DFT results

With PBEsol, we obtain for a neutral Zr vacancy (14-fold site) in Zr4RhCu3 (R-3m, no. 166) (periodic cell with 32 atoms) (remark: doubtful: this method may have relaxed the cell to another structure than the given one) a density of states within about 0.4 eV of the Fermi energy of 0.858 states/eV per atom. Calculations on substitutional Ta on the Zr site (next to 3 C and 3 N) in Zr2TiCN2 (P3m1, no. 156) (substitution level 1/8) with HSE06 (remark: doubtful: it includes the strain energy of another functional's geometry) yield an energy of substitution of 1.06 eV. Calculations on the (10-10) surface of Sr2Ni3 (P-3m1) (7.0 Å film) with TM yield a WF of 2.98 eV. Calculations on the (110) surface of HfPd5In4 (P4/mmm) (4.7 Å film) with PBEsol yield a surface formation energy of 1.05 J m-2. Calculations on a neutral Pd-on-Ag antisite in FePd9Ag2 (P4/mmm) (24-atom cell) with r2SCAN yield an average displacement of first-nearest-neighbor atoms away from the defect site of -0.014 angstrom and a maximum host-atom displacement Δr_max of 0.022 angstrom. Calculations on a neutral Sb vacancy (site 4 of 5) in ordered InAs0.375Sb0.625 (R3m, no. 160) (periodic cell with 48 atoms) with r2SCAN yield an average displacement of first-nearest-neighbor atoms away from the defect site of -0.385 angstrom and a maximum host-atom displacement Δr_max of 0.605 angstrom. With HSE06, we obtain for RuRhNi2Cu8 (I4/mmm, no. 139) (remark: doubtful) a volume per atom of 12.2 Å^3/atom. Calculations on a neutral Cu vacancy in YCu2Sb2S2O4 (I4/mmm, no. 139) (periodic cell with 44 atoms) with HISS yield a density of states within about 0.4 eV of the Fermi energy of 0.192 states/eV per atom.